Calculated properties

| crystal | symmetry | method | r2SCAN gap with the coupling [eV] |
|---|---|---|---|
| C10H9NO3 | P-1 | r2SCAN with spin–orbit coupling | 3.93 |